{"formula": "In2AsP", "sg": "P-4m2", "xc": "derived from AMSET without the carriers' screening of phonons (r2SCAN's bands fitted to HSE06's, with spin-orbit coupling), and from the phonons' Boltzmann equation (r2SCAN+rVV10)", "n-type zT_max at 600 K with κ_lat extrapolated from 300 K": 0.040}
{"formula": "NaCa2GdFe4Ti8O24", "sg": "Pmm2", "xc": "HSE06, on the structure from r2SCAN+U, of the electrons alone, at long wavelengths", "refractive index": 2.332, "double refraction": 0.078}